First-principles data

CsRbAl2F8 (R-3) was studied in r2SCAN, where its conduction-band effective mass equals 0.57 m_0. ZrC$_{5}$H$_{5}$Br$_{3}$ (P$\bar{1}$) was studied in r²SCAN+rVV10, where its conduction-band effective mass equals 18.00 m_0. Within r2SCAN, Th$_{2}$N$_{2}$Se (P$\bar{3}$m1) is found to have a conduction-band effective mass of 0.62 m_0. Within r²SCAN+rVV10, Bi$_{2}$YRb$_{3}$S$_{6}$ (C2/m) is found to have a conduction-band effective mass of 0.63 m_0. Within r2SCAN, KLiPdF6 (P312) is found to have a conduction-band effective mass of 20.00 m_0. W$_{2}$PrCsO$_{8}$ (C2/c) was studied in r2SCAN, where its conduction-band effective mass equals 3.90 m_0. Within r2SCAN, PbAu$_{4}$P$_{10}$ (R3m) is found to have a conduction-band effective mass of 0.25 m_0. Within r²SCAN+rVV10, C$_{9}$H$_{10}$BF$_{4}$NO$_{2}$ (P$\bar{1}$) is found to have a conduction-band effective mass of 7.60 m_0. NbSe2Cl2 (P-1) was studied in r²SCAN+rVV10, where its conduction-band effective mass equals 1.50 m_0. Within r2SCAN, edgarbaileyite (Hg$_{6}$Si$_{2}$O$_{7}$) is found to have a conduction-band effective mass of 0.88 m_0. Within r2SCAN, Be$_{3}$Cs$_{2}$Se$_{4}$ (Ibam) is found to have a conduction-band effective mass of 0.48 m_0. Within r2SCAN, Ba2Cu2CoO2S2 (I4/mmm) is found to have a conduction-band effective mass of 4.40 m_0. C$_{6}$H$_{4}$N$_{2}$O$_{10}$Zn (C2/c) was studied in r²SCAN+rVV10, where its conduction-band effective mass equals 25.00 m_0. Within r2SCAN, CrTlO$_{4}$Br (C2/m) is found to have a conduction-band effective mass of 1.70 m_0. K2SO3 (P-3m1) was studied in r2SCAN, where its conduction-band effective mass equals 2.30 m_0. Within r²SCAN+rVV10, Cs4SrSn3Br12 (Im-3m) is found to have a conduction-band effective mass of 0.30 m_0. Within r2SCAN, GaBe$_{2}$CuS$_{4}$ (I$\bar{4}$2m) is found to have a conduction-band effective mass of 0.63 m_0. Within r²SCAN+rVV10, SnTl$_{2}$TeO$_{6}$ (P$\bar{3}$1c) is found to have a conduction-band effective mass of 1.40 m_0. Nb$_{2}$SnO$_{6}$ (R3) was studied in r2SCAN, where its conduction-band effective mass equals 22.00 m_0. Te$_{2}$S$_{3}$Cl (P$\bar{1}$) was studied in r²SCAN+rVV10, where its conduction-band effective mass equals 0.57 m_0. Within r²SCAN+rVV10, BaTe$_{2}$ (Pnma) is found to have a conduction-band effective mass of 0.56 m_0. PON (Cc) was studied in r2SCAN, where its conduction-band effective mass equals 1.10 m_0. Within r²SCAN+rVV10, C14H13AgClN5O4 (P21/m) is found to have a conduction-band effective mass of 1.80 m_0. CrMn$_{3}$MgO$_{8}$ (C2/m) was studied in r²SCAN+U, where its conduction-band effective mass equals 1.10 m_0.